{"formula": "PbBi2HfO6", "sg": "#146", "xc": "DFT-LDA", "volumetric mass density [g/cm³]": 9.982, "mean nearest-neighbor separation [angstrom]": 2.158, "lattice constant a [angstrom]": 5.959, "unit cell dimension c [angstrom]": 14.60, "average distance from the Hf site to its 6 nearest neighbors [angstrom]": 2.088}
{"formula": "beta-LiAsSe2", "xc": "DFT (PBEsol)", "volumetric mass density [g/cm³]": 4.811, "mean nearest-neighbor separation [angstrom]": 2.470, "lattice constant a [angstrom]": 12.23, "lattice parameter b [angstrom]": 5.385, "unit cell dimension c [angstrom]": 5.477, "∠(a, c) of the conventional cell [°]": 113.4}
{"formula": "ordered Ga0.5Al0.5", "sg": "#166", "xc": "DFT (PBEsol)", "volumetric mass density [g/cm³]": 4.739, "mean nearest-neighbor separation [angstrom]": 2.832, "lattice constant a [angstrom]": 2.937, "unit cell dimension c [angstrom]": 13.61, "smallest separation between any gallium atom and another atom [angstrom]": 2.832}
{"formula": "Fe2IrAl", "sg": "#123", "xc": "DFT (PBEsol)", "volumetric mass density [g/cm³]": 11.14, "mean nearest-neighbor separation [angstrom]": 2.553, "lattice constant a [angstrom]": 2.659, "average distance from the Ir site to its 12 nearest neighbors [angstrom]": 2.611}